marcasite-type iron diselenide (Pnnm), (100) surface, film thickness 7.0 Å / DFT (LDA) (remark: doubtful) / work function: 5.21 eV
TiGeSi (Fdd2), (010) surface, film thickness 4.3 Å / vdW-DF-cx / work function: 4.28 eV